formula & space group & functional & result \\
\hline
K3AuTe & Pnma & r2SCAN meta-GGA & volume per atom 39.2 Å3/atom \\
Rb$_{2}$ZnGeTe$_{4}$ & I$\bar{4}$2m, no. 121 & r2SCAN meta-GGA & magnetization M 0.00 μ_B/atom \\
KNbS$_{2}$ & P6$_{3}$/mmc, no. 194 & r2SCAN meta-GGA & density 4.04 g/cm^3; signed distance to the hull of all other phases (positive above) -6 meV per atom; cohesive energy 4.68 eV atom⁻¹ \\
Y$_{3}$Te$_{2}$ & C2/m, no. 12 & r2SCAN+rVV10 & magnetization M 0.00 μ_B/atom \\